When substitutional Hf on the Zn site in chalcopyrite ZnSiAs2 [I-42d] (25% Hf-doped) is calculated with r²SCAN, the lattice parameter a is 5.694 Å, the lattice constant c is 11.02 Å, the avg. dopant–NN distance (4 neighbors) is 2.573 Å and the change in cell volume per atom is 4.005 %.

We ran mBEEF on substitutional Ge on the P site (site 2 of 2) in monoclinic LiTiP2O7 [P2_1] (1 of 8 replaced) (remark: doubtful: it includes the strain energy of another functional's geometry) and found that its substitutional energy is 1.92 eV.